r²SCAN+D3(BJ) predicts that H2O (water) [P42nm, #102] (uniaxial strain ε = +1.2% along [001]) has a hole effective mass (harmonic mean over directions) of 2.288 m0, a strain-induced change in total energy of 0.016 meV per atom and an axial stress under uniaxial loading (tensile positive) of 0.290 GPa.